Calculated properties

r2SCAN meta-GGA gives YThCrCoSi₄ (Pmmn) a shear modulus of 76 GPa and a Young's modulus of 188 GPa.

r2SCAN+rVV10 gives NaSrAuHgAs₂ (Pmma) a shear modulus of 23 GPa and a Young's modulus of 60 GPa.

r2SCAN+rVV10 predicts that HgBeTe₂ (P4₂/m) has a shear modulus of 7 GPa and a Young's modulus of 17 GPa.

r2SCAN meta-GGA gives LaNiAl₃ (I4mm) a shear modulus of 52 GPa and a Young's modulus of 130 GPa.

r2SCAN meta-GGA gives Na₂Hf₄V₃N₉ (C2/m) a shear modulus of 158 GPa and a Young's modulus of 374 GPa.

r2SCAN meta-GGA predicts that Ca₄VO₅ (R3̄m) has a shear modulus of 89 GPa and a Young's modulus of 216 GPa.

r2SCAN+U predicts that ZnMn2(PO4)2·H2O (P21/c) has a shear modulus of 38 GPa and a Young's modulus of 99 GPa.

r2SCAN+rVV10 predicts that NaCdBi (F-43m) has a shear modulus of 18 GPa and a Young's modulus of 46 GPa.

r2SCAN meta-GGA predicts that ZnCr₂TiN₂ (P6₃/mmc) has a shear modulus of 119 GPa and a Young's modulus of 287 GPa.

r2SCAN meta-GGA predicts that Cr3Co6NiH10 (C2/m) has a shear modulus of 81 GPa and a Young's modulus of 204 GPa.

r2SCAN meta-GGA gives ScCrTe₂ (P3̄m1) a shear modulus of 29 GPa and a Young's modulus of 74 GPa.

r2SCAN+U gives Ca₃ZnCoO₆ (R3̄c) a shear modulus of 70 GPa and a Young's modulus of 180 GPa.